H-terminated Si(100)-(2×1) (one H per dimer atom), etch step (*Si)2(*SiH)Si• + NF3(g) → (*Si)2(*SiH)SiF + NF2(g) (the dangling bond taking F from NF3), 1.18 nm² slab model / RPBE//r2SCAN+rVV10 (remark: r2SCAN+rVV10 missed its lab check on barriers; semilocal DFT tends to lower or remove radicals' barriers) / Ea (from the adsorbed state): 0.02 eV / transition-state energy minus the sum of the isolated reactant energies: 0.16 eV / activation energy of the reverse reaction starting from the adsorbed products: 3.01 eV / effective activation energy Ea,eff (largest rise from any state to any subsequent state, desorption included): 0.16 eV
(101)-oriented α-cristobalite SiO₂ with 4.9 single surface silanol groups per square nanometer, etch step (*O)SiF3 + ClF3(g) → *OClF2 + SiF4(g) (ClF3 breaking the last Si-O back bond; once the site has reacted with 2 HF), 1.63 nm² slab model / rev-vdW-DF2//r2SCAN+rVV10 (remark: r2SCAN+rVV10 missed its lab check on barriers; a higher saddle may lie on the way; a lower path may exist; the saddle covers only a later part of the step) / Ea (from the adsorbed state): 0.76 eV / transition-state energy minus the sum of the isolated reactant energies: 0.26 eV / effective activation energy Ea,eff (largest rise from any state to any subsequent state, desorption included): 0.76 eV
GaN(0001) with every top Ga atom capped, three in four by OH and one in four by H₂O, reaction O-H* + Si2Cl6 → O-Si(SiCl3)Cl2* + HCl (first ligand exchange; SiCl3 = trichlorosilyl), lateral cell area of 1.05 nm² / rev-vdW-DF2//r2SCAN+rVV10 (remark: r2SCAN+rVV10 missed its lab check on barriers; a more strongly bound state lies off this path; other bonds change too; the polar slab has an unscreened field) / Ea from the adsorbed state: 0.63 eV
Si₅₂N₅₆H₁₆ supercell representing Si-rich amorphous SiN:H with 13 at% H, reaction Si-H + NH3 → Si-NH2 + H2 of one molecule with one Si-H bond, for the bond with the lowest-energy transition state found / r2SCAN on r2SCAN+rVV10 geometries (remark: barely checked against measurements; the glass is a bond-switching model; probably about 0.2 eV too low, to judge by coupled cluster on molecules) / activation barrier ΔE‡ referenced to the molecule's most stable precursor state at the bond: 1.21 eV
β-Si3N4(0001) with 6.0 NH2 and 6.0 NH per nm², etch step (*N)SnF3 + HCl(g) → *NH + SnClF3(g) (HCl breaking the last Sn-N back bond; once the site has reacted with 2 HF; Sn in place of the reacting Si atom; the site also has a dative bond to *NH; the site also has a dative bond to *NH2), 1.50 nm² cell / rev-vdW-DF2//r2SCAN+rVV10 (remark: r2SCAN+rVV10 missed its lab check on barriers; a higher saddle may lie on the way; a proton is already shared or passed in the adsorbed state; the saddle covers only a later part of the step) / Ea (from the adsorbed state): 1.19 eV
otherwise H-covered 4H-SiC(11-20), reaction F* + H* → HF(g) (recombinative desorption) at two bonded surface atoms (Si-F and C-H), 1.07 nm² cell / rev-vdW-DF2//r2SCAN+rVV10 (remark: r2SCAN+rVV10 missed its lab check on barriers) / activation energy Ea: 3.70 eV / reverse barrier height measured from the adsorbed product state: 0.06 eV / overall ΔE‡ including the desorption step (greatest rise from any state to any that follows it): 4.25 eV
otherwise clean GaSb(110), reaction AsH2C(CH3)3(g) + Cl* → AsHC(CH3)3* + HCl(g) (exchange with a surface group; the molecule's H atom bonds to the surface group's Cl atom, and the rest of the molecule stays on the surface) at a surface Ga atom, a neighbouring Sb bears H, 1.58 nm² cell / ωB97M-V//r2SCAN+rVV10 (remark: not checked against measurements) / Ea from the adsorbed state: 1.24 eV / ΔE‡ measured from the infinitely separated reactants: -0.03 eV / reverse reaction barrier relative to the adsorbed product state: 0.00 eV / Ea,overall incl. desorption (largest energy increase from any state to a later one): 1.70 eV
otherwise clean silicon (001) surface with (2×1) terraces separated by rebonded SB steps, reaction Br* + H* → HBr(g) (recombinative desorption) at the two atoms of the upper terrace's last dimer (Ge-Br and Ge-H), lateral cell area of 4.73 nm² / r2SCAN+rVV10 (remark: this method missed its lab check on barriers; a structure isn't fully relaxed; no saddle was found; the steps were kept buckled, though a level form with spins is lower in some methods) / forward activation energy: 2.12 eV
(100)-oriented LiF surface, ligand transfer F* + Ga(NMe2)3 → NMe2* + GaF(NMe2)2, which hands NMe2 to a top Li atom (originally bonded to 5 F), A = 1.18 nm² per surface cell / HSE06-D3(BJ)//r2SCAN+rVV10 (remark: r2SCAN+rVV10 missed its lab check on barriers; a lower path may exist; no saddle was found; the product has a lower form) / Ea from the adsorbed state: 4.38 eV
H-terminated Ge(111) (one H per surface Ge atom), etch step (*Ge)SiBr3 + H2O(g) → *GeH + SiBr3(OH)(g) (H2O breaking the last Si-Ge back bond), 1.25 nm² slab model / r2SCAN+rVV10 (remark: this method missed its lab check on barriers) / Ea (from the adsorbed state): 1.65 eV / transition-state energy minus the sum of the isolated reactant energies: 1.42 eV / activation energy of the reverse reaction starting from the adsorbed products: 2.13 eV / effective activation energy Ea,eff (largest rise from any state to any subsequent state, desorption included): 1.65 eV
a-Al₃O₃N, reaction Al-O + H2 → Al-H + H-O of one molecule with one Al-O bond, one representative bond, length 1.79 Å, reacting Al center with 2 O and 2 N neighbors, departing O with 3 Al at 119° and 139° relative to the bond / r2SCAN+rVV10 (remark: barely checked against measurements; a learned potential made the glass; other bonds change too; probably about 0.2 eV too low, to judge by coupled cluster on molecules; the search is unsure in glasses with a metal; includes the molecule's move from another atom, where it may react more easily; the attacked bond doesn't fully break) / activation barrier ΔE‡ referenced to the molecule's most stable precursor state at the bond: 1.63 eV
clean (111) surface of Cu, reaction F* + SiF3* → SiF4 (ligand's removal by a reducing agent's fragment; following SiF4 → SiF3* + F*; the grafted Si is bonded to two Cu of the surface), lateral cell area of 0.88 nm² / rev-vdW-DF2//r2SCAN+rVV10 (remark: not checked against measurements) / forward activation energy: 0.26 eV / reverse reaction barrier relative to the adsorbed product state: 0.20 eV